DFT results

[PBEsol+SOC] HfAu4 (I4/mmm): E_f = -0.38 eV/atom
[PBEsol+D3(BJ)] MgTl2P2 (No. 194): E_f = -0.05 eV/atom
[SevenNet-0+D3(BJ) (machine-learned potential)] KAg2PCl6 (No. 146) (remark: doubtful: it relaxed to a cell whose proportions differ from the given one's by over 8%): E_f = -0.91 eV/atom
[PBEsol+D3(BJ)] SrCaSe4 (No. 12) (remark: doubtful: it includes the strain energy of another functional's geometry): E_f = -1.26 eV/atom
[DFT (LDA)] Ti4Mn (No. 87) (remark: doubtful: it includes the strain energy of another functional's geometry): E_f = -0.12 eV/atom
[SevenNet-0 (machine-learned potential)] Sr4AuAg3 (No. 25): E_f = -0.45 eV/atom
[SevenNet-l3i5 (machine-learned potential)] copper indium selenide (No. 166): E_f = -0.27 eV/atom [measured: CuInSe2 (I-42d): formation enthalpy = -200 kJ/mol, or -0.52 eV/atom]
[PET-OMat-S (machine-learned potential)] Sc3Cu4Si4 (No. 71): E_f = -0.61 eV/atom